Computed values

A surface Ru atom (bonded to H and 9 Ru; 1.2 Å below the adsorbate-free surface's top heavy atom) beside intact adsorbed SiMe3(NMe2) on Ru(0001)-(2×2) with 0.25 ML of O in hcp sites (surface concentration Γ = 0.99 nm⁻²) was studied in PBEsol ΔSCF on r2SCAN+rVV10 geometries (remark: its lab check passed, but had no case like this), where its E_B(Ru 3d5/2) (E_F = 0, calibrated to one experimental line) equals 279.61 eV and its ΔBE(Ru 3d5/2) vs. the substrate peak equals -0.38 eV.